Computed values

Task: estimate the rev-vdW-DF2 result for *PtO(CH₂CHCH₂) → *Pt(CH₂CHCH₂) + *O over Pt(111).
Answer: Pt-O bond length in the transition state (breaking bond) 2.39 Å, magnitude of the TS imaginary frequency with the slab atoms held fixed 130 cm-1, net Bader charge of the adsorbate at the transition state -0.44 e and zero-point vibrational energy correction to the forward reaction barrier -0.01 eV